First-principles data

With HSE, we obtain for Ca(ClO2)2 in Ccce a calculated lowest direct bandgap of 4.33 eV.